Simulation summary

Calculations on a complex of a nitrogen atom occupying an oxygen lattice site and a silicon antisite on the hafnium site in hafnon (hafnium silicate) (charge 0, Cs symmetry, local vibrational mode: the 3rd highest of 3, mostly of atoms other than the defect's Si and N, in a phonon gap) with r²SCAN (remark: may depend on the cell's size and k-points; may lie within the host's longitudinal optical band) yield a share of the mode's kinetic energy (on an O 1.81 Å from the defect's Si, the higher in share of 2 such) of 0.03 and a share of the mode's kinetic energy (on an O 1.81 Å from the defect's Si, the lower in share of 2 such) of 0.03.
Calculations on solution-phase oxidation of the Ge-Ge linkage of GeH(GeH$_3$)(OH)-GeH$_3$ (a molecular cluster representing germanium) by CH3C(O)OOH together with HF in water (1 mol dm⁻³ preassociated etchant, 3 further water molecules treated explicitly, oxidation in more than one elementary step) with ωB97M-V/SMD//B3LYP-D4 (remark: this method missed its lab check; B3LYP-D4 and ωB97M-V disagree, so the saddle may be misplaced; probably too high, as this functional overestimates saddles with a long O-O bond; ωB97M-V's barriers for Ge and SiGe are far above those from measured etch rates) yield a Gibbs energy barrier at 25 °C (largest rise from the reactants or any minimum reached first) of 110.2 kJ/mol and a log10 of the Eyring rate per bond in s⁻¹ (25 °C, 1 mol/L of preassociated etchant) of -6.5.
Calculations on [Ba(C$_2$HO$_4$)(H$_2$O)$_7$]+ in water (tricapped trigonal prismatic, singlet, ligand bound by 2 carboxyl O, protonated at carboxyl O; ligand, in any protonation state: oxalate) with ωB97M-V/SMD//B3LYP-D4 with no outer waters yield a lowest Wiberg bond order from Ba to the ligand's carboxyl O of 0.04, a highest Wiberg bond order from Ba to the ligand's carboxyl O of 0.05, a lowest Wiberg bond order from Ba to water of 0.03 and a highest Wiberg bond order from Ba to water of 0.04.
Calculations on the removal of one surface atom as H2O(g) on initially bare anatase TiO2(001), after adsorbing 5.5 HF per nm² (1.28 nm² cell) with RPBE//r²SCAN+rVV10 (remark: not checked against measurements; a rebuilt layer, which a real surface needn't reach; an upper bound; the starting surface has a lower form) yield a removal energy (at the easiest site found, with any ligands taken from the surface) of 0.42 eV.